Computed values

1. a-InGaZnO$_4$ model prepared by cooling at 270 K/ps, Ga atom (bonded to 5 O; to 4 O without the defect; 2.56 Å from the defect) at interstitial H (charge -1; as a hydroxyl; nearest metals Ga at 2.5 Å, Ga at 2.6 Å, Zn at 2.6 Å, Ga at 2.8 Å and Zn at 2.9 Å): LAK on r2SCAN geometries (remark: such values missed their lab check; a learned potential made the glass; it may ionize in a larger cell; metals trap two of the electrons, and in HSE06 such forms are almost never as stable as charge +1) nuclear quadrupole coupling constant C_Q of ⁷¹Ga 26.8 MHz